Simulation summary

compound  case  method  remark  binding energy (positive if bound) relative to 3 separate atoms of interstitial H 4.9 Å into the amorphous InGa3Zn2O8 (Fermi level at the VBM of amorphous InGa3Zn2O8) [eV]
Ga vacancy with 3 added H near the amorphous HfO2/amorphous InGa3Zn2O8 interface  3.0 Å into the a-InGa3Zn2O8 from interface 1  HSE06  one site in one model; the defect moves or rebonds away from this site; includes a wider rearrangement of the stack; not checked against measurements  -2.59